Within r²SCAN, a defect pair of Si replacing Al and Si replacing Al (Si$_{\mathrm{Al}}$–Si$_{\mathrm{Al}}$) in theta-Al$_{2}$O$_{3}$ (space group C2/m) (charge 0, Cs symmetry, atom: the other of the defect's two Si, with 4 O and 1 Si as neighbours) is found to have a maximum eigenvalue of the atom's 3×3 on-site Hessian block (all other atoms frozen) of 32.1 eV/Å², an intermediate principal value of the onsite force-constant tensor Φ$_{ii}$ (all other atoms clamped) of 28.6 eV/Å² and an on-site IFC (softest axis, other atoms fixed) of 20.6 eV/Å².